Simulation summary

| crystal | symmetry | system | method | remark | result |
|---|---|---|---|---|---|
| hexafluorobutadiene adsorbed on bare bixbyite Y2O3(111) | - | coverage 0.52 per nm², reacted: split into 2 × F (on Y) and C4F4 (on O and Y), 2 C-F bonds opened | rev-vdW-DF2//r2SCAN+rVV10 | not checked against measurements; other products may be lower | reactive adsorption energy from the gas (negative if exothermic) -6.10 eV |
| one Cs atom on suspended single-layer 1T-PtS2 with a closest-spaced pair of V_S, one per face | - | at its adsorption site | r2SCAN+rVV10 | this method missed its lab check | distance from the sheet's mid-plane 3.21 Å |
| alpha-Al2O3 | R-3c | N on O's site next to interstitial Cu, charge +2, spin 1, about C1 symmetry, nucleus: Al with 5 O at 1.83 to 1.99 Å and 1 N at 2.03 Å, 3.65 Å from the atom with the most spin | r2SCAN on HSE06 geometries | - | ²⁷Al quadrupolar coupling constant -3.85 MHz; local spin population from Voronoi analysis 0.011 electrons |
| beta-silicon nitride | - | iridium at the silicon position, charge 0, spin 1/2, about Cs symmetry, nucleus: Si with 4 N at 1.71 to 1.76 Å, 2.97 Å from the atom with the most spin, mean of 2 alike | hybrid DFT (HSE06) | the isotropic part lacks core polarization | ²⁹Si HFC A_xx (principal value of smallest magnitude) -13.2 MHz; ²⁹Si A-tensor principal component of second-largest magnitude -13.7 MHz; ²⁹Si A-tensor eigenvalue of greatest magnitude -16.9 MHz |
| α-cristobalite SiO2(101) with a single-silanol surface concentration of 4.9 × 10¹⁴ cm⁻² | - | reaction O-Pd(acac)* + H2 → O-PdH* + Hacac (co-reactant's ligand exchange; following O-H* + Pd(acac)2 → O-Pd(acac)* + Hacac; the grafted Pd is bonded to one O and one OH of the surface), lateral cell size 1.63 nm² | transition-state theory on HSE06-D3(BJ)//r2SCAN+rVV10 | r2SCAN+rVV10 missed its lab check on barriers; the products lie above the transition state | log10 of the pseudo-first-order rate constant (s⁻¹) for reaction of a free site with the gas at 1 Torr and 100 °C -10.2; log10 of the pseudo-first-order rate constant (s⁻¹) for reaction of a free site with the gas at 1 Torr and 200 °C -7.3; log10 of the pseudo-first-order rate constant (s⁻¹) for reaction of a free site with the gas at 1 Torr and 300 °C -5.3; log10 of the pseudo-first-order rate constant (s⁻¹) for reaction of a free site with the gas at 1 Torr and 400 °C -3.9 |
| InAl3As4 | P-43m | interstitial W, an ordered alloy | hybrid DFT (HSE06) | a lower state may be missing; spin-orbit coupling matters here, and is left out; less sure for a partly filled d or f shell; a charge may not be stable; this method missed its lab check | trap level E_t − E_v (3+/2+) 0.13 eV; trap depth E_c − E_t (3+/2+) 2.02 eV |
| niobium disilicide | P6_222 | sodium at the silicon position, chemical potentials bounded by the elemental phases or spontaneous vacancy formation, competing compounds not considered | DFT (r2SCAN) | not checked against measurements | Na impurity formation energy in the Nb-rich limit, referenced to bulk Na 2.38 eV; Na impurity formation energy in the Si-rich limit, referenced to bulk Na 3.19 eV |
| HF2⁻-induced splitting of MoO2(OH)-OMoO2OH (MoO3 model cluster) at its Mo–O bond under aqueous conditions | - | extra explicit waters: 2, etchant: 1 M, path: new group binds to the metal first | ωB97M-V/C-PCM//B3LYP-D4 | this method missed its lab check; the metal has fewer neighbors than in many solids, so may react far more easily than its film; the metal may hold too few waters; ωB97M-V's barriers on metals are below measured ones; forms with a further bridge, which can be much lower, were left out | overall free-energy barrier ΔG‡ (25 °C, largest climb from the reactants or any earlier minimum) 47.8 kJ mol⁻¹; log10 k (Eyring, per bond, k in s⁻¹, 25 °C, 1 M etchant) 4.4 |
| hydroxylated monoclinic HfO2(-111), with 2.3 terminal OH, 2.3 bridging OH and 2.3 H2O per nm² | - | recoil ejection of H2O from the surface, kick along the outward normal to the group H2O as a whole, which has 1 O-Hf bond to the surface and whose O lies 0.25 Å below the highest atom, 1.31 nm² cell at 0 K, one trajectory after a recoil of 1.59 eV | r2SCAN molecular dynamics | may be off, as the trajectory didn't conserve energy well | largest slab-atom displacement at the moment the ejected H2O comes clear 0.57 Å |
| amorphous In-Ga oxide (In:Ga = 2:1) | - | O atom (bonded to 3 In and 1 Ga; 3.58 Å from the defect) at interstitial H (charge -1; as a hydroxyl; nearest metals Ga at 2.3 Å, In at 2.4 Å, In at 2.5 Å, In at 2.7 Å and In at 2.8 Å) | DFT (r2SCAN) | not checked against measurements; a learned potential made the glass; it may ionize in a larger cell; metals trap two of the electrons, and in HSE06 such forms are almost never as stable as charge +1; without the cell's charged background, about 0.2 eV higher per unit of positive charge; with the core hole its sign may differ | initial-state O 1s core-level binding energy shift relative to the O average in the defect-free film -0.12 eV; defect-induced initial-state shift in the O 1s binding energy of the same atom -0.08 eV |
| tantalum nitride | P-62m | interstitial carbon atom, another low site, C takes a site of N and pushes that atom out, C next to 5 Ta, host N displaced off the lattice sites, 0.02 Å from the nearest ideal N site, displaced host atom 3.7 Å away | RPBE on rescaled r2SCAN geometries | not checked against measurements; the lowest interstitial has a host atom off its site, which may take a high barrier to reach | E − E_min, E_min being r2SCAN's most stable C site (5 Ta neighbours, host N off its ideal sites), without zero-point correction 0.03 eV |
| reactant complex of the gas-phase ligand exchange Al(CH3CH(CH3)O)(CH3)2 + In(CH3)3 → Al(CH3)3 + In(CH3CH(CH3)O)(CH3)2 | - | spin multiplicity 1 | PW6B95-D3(BJ)//ωB97X-D3(BJ) | not checked against measurements | enthalpy relative to the separated reactants at 298 K -52.5 kJ mol⁻¹ |